DFT results

Formula, Case, Method, Nearest-neighbor C-Te distance (charge state +4) [angstrom], Nearest-neighbor C-Te distance (charge state +2) [angstrom], Nearest-neighbor C-Te distance (charge state -2) [angstrom]
rhombohedral Bi2Te3, C interstitial (C_i), DD-RSH-CAM, 2.20, 2.22, 2.11